Simulation summary

formula  symmetry  system  functional  energy relative to the unstrained cell [meV/atom]  uniaxial stress, positive in tension [GPa]
BaCuBiS3  P21/m  +1.5% uniaxial strain along [010]  PBEsol  1.367  1.240